[transition-state theory on r²SCAN+rVV10] bare Cu(110), reaction HfCl4 → HfCl3* + Cl* at a full inhibitor layer of butanethiol (bound by BuSH → C4H9S* + ½ H2; 5.6 per nm²), less one molecule per cell,, 1.08 nm² cell, gas at 10 Pa (remark: not checked against measurements; from a constrained structure, not a true saddle; the inhibitors move aside, over an unknown barrier; the top may be a constrained point on the way into the layer; with estimated vibrations): log10 of the net rate per site in s⁻¹, ignoring competing reactions (150 °C) = -7.0, log10 of the net rate per site in s⁻¹, ignoring competing reactions (250 °C) = -5.7, log10 of the net rate per site in s⁻¹, ignoring competing reactions (350 °C) = -4.7
[transition-state theory on ωB97M-V//r²SCAN+rVV10] β-Si3N4(0001) with 6.0 OH and 6.0 NH per nm², carrying the product of O-H* + Ru(acac)2(CO)2 → O-Ru(acac)(CO)2* + Hacac, reaction Ru(acac)(CO)2* + H2 → RuH(CO)2* + Hacac, in-plane cell area 1.50 nm², pressure of the gas 10 Pa (remark: not checked against measurements; the precursor's own reaction is doubtful; the slab has a lower form): log10 of the net rate per site in s⁻¹, ignoring competing reactions (150 °C) = -4.4, log10 of the net rate per site in s⁻¹, ignoring competing reactions (250 °C) = -3.1, log10 of the net rate per site in s⁻¹, ignoring competing reactions (350 °C) = -2.3, log10 of the net rate per site in s⁻¹, ignoring competing reactions (450 °C) = -1.6
[transition-state theory on optB88-vdW//r²SCAN+rVV10] amorphous HfO2 with 6.7 OH per nm², carrying the product of O-H* + Ru(cymene)(chd) → O-Ru(cymene)(chd·H)*, reaction Ru(cymene)(chd·H)* + H2 → Ru(chd·H)(H2)* + cymene (with the co-reactant's H-H bond parted), 1.19 nm² cell, gas at 10 Pa (remark: not checked against measurements; a lower path may exist; a structure isn't fully relaxed; crowded by its periodic images; one patch of a glass that a learned potential made; the saddle may be that of another motion; with estimated vibrations): log10 of the net rate per site in s⁻¹, ignoring competing reactions (150 °C) = -10.5, log10 of the net rate per site in s⁻¹, ignoring competing reactions (250 °C) = -7.7, log10 of the net rate per site in s⁻¹, ignoring competing reactions (350 °C) = -5.8, log10 of the net rate per site in s⁻¹, ignoring competing reactions (450 °C) = -4.4
[transition-state theory on rev-vdW-DF2//r²SCAN+rVV10] pristine (100) surface of TiN, reaction GaMe3 → GaMe2* + Me* (GaMe3 = trimethylgallium) at a full inhibitor layer of aniline (bound by aniline → C6H6N* + ½ H2; 4.5 per nm²), in-plane cell area 1.78 nm², pressure of the gas 10 Pa (remark: not checked against measurements; from a constrained structure, not a true saddle; the product can fall back, so it assumes a further step that takes 1 s; with estimated vibrations): log10 of the net rate per site in s⁻¹, ignoring competing reactions (150 °C) = -32.8, log10 of the net rate per site in s⁻¹, ignoring competing reactions (250 °C) = -29.4, log10 of the net rate per site in s⁻¹, ignoring competing reactions (350 °C) = -27.1
[transition-state theory on rev-vdW-DF2//r²SCAN+rVV10] clean ruthenium (0001) surface, reaction CoCp2 → Co(C5H5)* + C5H5* (CoCp2 = bis(cyclopentadienyl)cobalt) at a full inhibitor layer of acetic acid (bound by AcOH → C2H3O2* + ½ H2; 7.6 per nm²), in-plane cell area 1.57 nm², pressure of the gas 10 Pa (remark: not checked against measurements; an inhibitor lifts off the surface, over an unknown barrier; from a constrained structure, not a true saddle; includes a rearrangement of the surface; the final products' energy is unknown; the inhibitors move aside, over an unknown barrier; with estimated vibrations): log10 of the net rate per site in s⁻¹, ignoring competing reactions (150 °C) = -55.2, log10 of the net rate per site in s⁻¹, ignoring competing reactions (250 °C) = -44.9, log10 of the net rate per site in s⁻¹, ignoring competing reactions (350 °C) = -37.9
[transition-state theory on ωB97M-V//r²SCAN+rVV10] amorphous Al2O3 film surface with an areal OH density of 7.2/nm², reaction O-H* + InMe3 → O-InMe2* + CH4 (InMe3 = trimethylindium) at a full inhibitor layer of (dimethylamino)trimethylsilane (bound by SiMe3(NMe2) + H* → SiC3H9* + C2H7N; 2.7 per nm²), in-plane cell area 1.11 nm², pressure of the gas 10 Pa (remark: not checked against measurements; from a constrained structure, not a true saddle; one patch of a glass that a learned potential made; the separated products may be too high; the slab has a lower form; with estimated vibrations): log10 of the net rate per site in s⁻¹, ignoring competing reactions (150 °C) = -3.4, log10 of the net rate per site in s⁻¹, ignoring competing reactions (250 °C) = -3.0, log10 of the net rate per site in s⁻¹, ignoring competing reactions (350 °C) = -2.6
[transition-state theory on r²SCAN+rVV10] bare W(110), reaction HfCl4 → HfCl3* + Cl* at a full inhibitor layer of 1-octanethiol (bound by OctSH → C8H17S* + ½ H2; 6.1 per nm²), 1.48 nm² cell, gas at 10 Pa (remark: not checked against measurements; a higher saddle may lie on the way; an unconfirmed saddle; the product can fall back, so it assumes a further step that takes 1 s; with estimated vibrations): log10 of the net rate per site in s⁻¹, ignoring competing reactions (150 °C) = -43.2, log10 of the net rate per site in s⁻¹, ignoring competing reactions (250 °C) = -37.6, log10 of the net rate per site in s⁻¹, ignoring competing reactions (350 °C) = -33.8
[transition-state theory on rev-vdW-DF2//r²SCAN+rVV10] amorphous SiO2 film surface with an areal OH density of 4.1/nm², reaction O-[C3H9Si]* + LaCp3 → O-La(C5H5)2* + [C3H9Si]C5H5 (LaCp3 = tris(cyclopentadienyl)lanthanum) at a full inhibitor layer of (dimethylamino)trimethylsilane (bound by SiMe3(NMe2) + H* → SiC3H9* + C2H7N; 2.8 per nm²), less one molecule per cell,, in-plane cell area 1.45 nm², pressure of the gas 10 Pa (remark: not checked against measurements; one patch of a glass that a learned potential made; the slab has a lower form; with estimated vibrations): log10 of the net rate per site in s⁻¹, ignoring competing reactions (150 °C) = -29.3, log10 of the net rate per site in s⁻¹, ignoring competing reactions (250 °C) = -24.1, log10 of the net rate per site in s⁻¹, ignoring competing reactions (350 °C) = -20.6
[transition-state theory on r²SCAN+rVV10] H/4H-SiC(0001) (one H on every first-layer Si), reaction Si-H* + Hf(OtBu)4 → Si-OtBu* + HfH(OtBu)3 (Hf(OtBu)4 = tetrakis(tert-butoxo)hafnium), in-plane cell area 1.56 nm², pressure of the gas 10 Pa (remark: this method missed its lab check on sticking probabilities; a lower path may exist; on the hexagonally stacked one of this polytype's two terraces; with estimated vibrations): log10 of the net rate per site in s⁻¹, ignoring competing reactions (150 °C) = -34.2, log10 of the net rate per site in s⁻¹, ignoring competing reactions (250 °C) = -28.9, log10 of the net rate per site in s⁻¹, ignoring competing reactions (350 °C) = -25.3, log10 of the net rate per site in s⁻¹, ignoring competing reactions (450 °C) = -22.6
[transition-state theory on r²SCAN+rVV10] H-terminated Si(110) (one H per top-layer Si atom), reaction Si-H* + HfCp(NMe2)3 → Si-Hf(C5H5)(NMe2)2* + HNMe2 (HfCp(NMe2)3 = (cyclopentadienyl)tris(dimethylamido)hafnium), in-plane cell area 1.25 nm², pressure of the gas 10 Pa (remark: this method missed its lab check on sticking probabilities; a higher saddle may lie on the way): log10 of the net rate per site in s⁻¹, ignoring competing reactions (150 °C) = -4.4, log10 of the net rate per site in s⁻¹, ignoring competing reactions (250 °C) = -4.1, log10 of the net rate per site in s⁻¹, ignoring competing reactions (350 °C) = -3.9, log10 of the net rate per site in s⁻¹, ignoring competing reactions (450 °C) = -3.7
[transition-state theory on HSE06-D3(BJ)//r²SCAN+rVV10] wurtzite-structure (B4) CoO(0001) with 5.7 bridging OH per nm², standing in for the native oxide of cobalt, reaction [C6H6N]* + Ru(tmm)(CO)3 → [C6H6N]Ru(tmm)(CO)2* + CO (Ru(tmm)(CO)3 = tricarbonyl(trimethylenemethane)ruthenium) at a full inhibitor layer of aniline (bound by aniline + OH* → C6H6N* + H2O; 3.6 per nm²), less one molecule per cell,, in-plane cell area 1.40 nm², pressure of the gas 10 Pa (remark: not checked against measurements; a higher saddle may lie on the way; from a constrained structure, not a true saddle; other bonds change too; the constraint may raise the top; with estimated vibrations): log10 of the net rate per site in s⁻¹, ignoring competing reactions (150 °C) = -38.6, log10 of the net rate per site in s⁻¹, ignoring competing reactions (250 °C) = -31.6, log10 of the net rate per site in s⁻¹, ignoring competing reactions (350 °C) = -26.8
[transition-state theory on optB88-vdW//r²SCAN+rVV10] disordered RuO2 layer on Ru(0001), with 3.8 OH per nm² (a model of ruthenium's native oxide), reaction Ru(chd)(CO)3 → Ru(CO)3* + chd* (Ru(chd)(CO)3 = tricarbonyl(1,3-cyclohexadiene)ruthenium), 1.57 nm² cell, gas at 10 Pa (remark: r2SCAN+rVV10 missed its lab check on sticking probabilities; a by-product's leaving isn't counted; a lower, reacted state exists; its electronic state is in doubt; one patch of a glass that a learned potential made; the product can fall back, so it assumes a further step that takes 1 s; the saddle may be that of another motion; with estimated vibrations): log10 of the net rate per site in s⁻¹, ignoring competing reactions (150 °C) = -8.6, log10 of the net rate per site in s⁻¹, ignoring competing reactions (250 °C) = -8.1, log10 of the net rate per site in s⁻¹, ignoring competing reactions (350 °C) = -9.3, log10 of the net rate per site in s⁻¹, ignoring competing reactions (450 °C) = -10.2
[transition-state theory on rev-vdW-DF2//r²SCAN+rVV10] amorphous MoO3 with 4.1 OH per nm² (a model of molybdenum's native oxide), reaction [C4H12NSi]* + Ru(tmm)(CO)3 → [C4H12NSi]Ru(tmm)(CO)2* + CO (Ru(tmm)(CO)3 = tricarbonyl(trimethylenemethane)ruthenium) at a full inhibitor layer of bis(dimethylamino)dimethylsilane (bound by SiMe2(NMe2)2 + H* → SiC4H12N* + C2H7N; 2.0 per nm²), 1.46 nm² cell, gas at 10 Pa (remark: not checked against measurements; an unconfirmed saddle; one patch of a glass that a learned potential made; with estimated vibrations): log10 of the net rate per site in s⁻¹, ignoring competing reactions (150 °C) = -16.1, log10 of the net rate per site in s⁻¹, ignoring competing reactions (250 °C) = -13.1, log10 of the net rate per site in s⁻¹, ignoring competing reactions (350 °C) = -11.1
[transition-state theory on r²SCAN+rVV10] clean p(2×2)-reconstructed Ge(100) surface with asymmetric dimers, reaction PH2(tBu) → PH(tBu)* + H* (PH2(tBu) = (tert-butyl)phosphine), in-plane cell area 1.28 nm², pressure of the gas 10 Pa (remark: this method missed its lab check on sticking probabilities; a lower path may exist; the product can fall back, so it assumes a further step that takes 1 s): log10 of the net rate per site in s⁻¹, ignoring competing reactions (150 °C) = 2.8, log10 of the net rate per site in s⁻¹, ignoring competing reactions (250 °C) = 2.4, log10 of the net rate per site in s⁻¹, ignoring competing reactions (350 °C) = 0.7, log10 of the net rate per site in s⁻¹, ignoring competing reactions (450 °C) = -1.2
[transition-state theory on rev-vdW-DF2//r²SCAN+rVV10] clean platinum (111) surface, reaction C4H7O* + H2O → butanal + OH* at a full inhibitor layer of butanal (bound by butanal → C4H7O* + ½ H2; 5.4 per nm²), in-plane cell area 1.67 nm², pressure of the gas 10 Pa (remark: r2SCAN+rVV10 missed its lab check on layers' densities and losses; other bonds change too; the loss may only thin the layer): log10 of the net rate per site in s⁻¹, ignoring competing reactions (150 °C) = -17.0, log10 of the net rate per site in s⁻¹, ignoring competing reactions (250 °C) = -13.6, log10 of the net rate per site in s⁻¹, ignoring competing reactions (350 °C) = -11.3, log10 of the net rate per site in s⁻¹, ignoring competing reactions (450 °C) = -9.6
[transition-state theory on r²SCAN+rVV10] Cu2O(100) with 5.6 bridging OH per 100 Å² (model for the native oxide on copper), reaction HfCl4 → HfCl3* + Cl* at a full inhibitor layer of 3-hexyne (bound by hexyne + H* → C6H11*; 2.8 per nm²), in-plane cell area 1.43 nm², pressure of the gas 10 Pa (remark: not checked against measurements; from a constrained structure, not a true saddle; in the adsorbed product the ligand only bridges to the surface; no saddle was found; the product can fall back, so it assumes a further step that takes 1 s; with estimated vibrations): log10 of the net rate per site in s⁻¹, ignoring competing reactions (150 °C) = 2.9, log10 of the net rate per site in s⁻¹, ignoring competing reactions (250 °C) = 2.6, log10 of the net rate per site in s⁻¹, ignoring competing reactions (350 °C) = 0.8